First-principles data

## hexagonal Cu-In-Sn compound Cu6InSn (P-6m2, No. 187), (11-20) face, t_film = 10.9 Å
HSE06 results
remark: doubtful
work function: 4.13 eV

## hexagonal hafnium vanadium phosphide HfV6P4 (P-6m2, No. 187), neutral P vacancy (Vac_{P}) (9-fold site), simulation box of 33 atoms
r²SCAN+SOC results
density of states within about 0.4 eV of the Fermi level: 0.733 states/eV per atom

## hexagonal tantalum gallium aluminum carbide Ta4GaAlC2 (P-6m2, No. 187), (11-20) face, t_film = 7.7 Å
HISS results
density of states within about 0.2 eV of the Fermi level: 0.417 states/eV per atom

## tetragonal magnesium gold gallium selenide Mg2AuGaSe4 (I-42m, No. 121)
HSE06 results
volume: 25.4 Å³/atom